First-principles data

Crystal, System, Theory, Remark, Result
antipolar Pbca HfO2 (001) slab in vacuum (5 cation layers), "indexed on a 10.0 × 5.2 × 5.0 Å cell, bare", r²SCAN+rVV10, not checked against measurements, average bond length d_avg in cation layer 1 from the surface (mean of both sides of the slab) 2.077 Å; average bond length d_avg in cation layer 2 from the surface (mean of both sides of the slab) 2.129 Å; average bond length d_avg in cation layer 3 from the surface (mean of both sides of the slab) 2.133 Å
free-standing (001) slab of polar orthorhombic (Pca21) ZrO2 with 4 cation layers, "polar axis c, with 2 H2O taken up on each face per 27 Å² cell, faces named by its polarization as cut", r²SCAN+rVV10, "not checked against measurements; the film left that phase as it relaxed, and what it became depends on the search", mean bond length in cation plane 1 from the P+ surface 2.139 Å; mean bond length in cation plane 2 from the P+ surface 2.130 Å; mean bond length in cation plane 3 from the P+ surface 2.130 Å; mean bond length in cation plane 4 from the P+ surface 2.139 Å
free-standing (011) slab of nonpolar orthorhombic (Pbcn) Hf0.5Zr0.5O2 with 8 cation layers, "indexed on a 4.9 × 5.7 × 5.2 Å cell, Hf and Zr in alternate planes, bare", r²SCAN+rVV10, not checked against measurements, mean metal–ligand bond distance ⟨d⟩ in metal layer 1 numbered from the termination with the higher vacuum level 2.015 Å; mean metal–ligand bond distance ⟨d⟩ in metal layer 2 numbered from the termination with the higher vacuum level 2.065 Å; mean metal–ligand bond distance ⟨d⟩ in metal layer 3 numbered from the termination with the higher vacuum level 2.096 Å; mean metal–ligand bond distance ⟨d⟩ in metal layer 4 numbered from the termination with the higher vacuum level 2.084 Å; mean metal–ligand bond distance ⟨d⟩ in metal layer 5 numbered from the termination with the higher vacuum level 2.084 Å; mean metal–ligand bond distance ⟨d⟩ in metal layer 6 numbered from the termination with the higher vacuum level 2.096 Å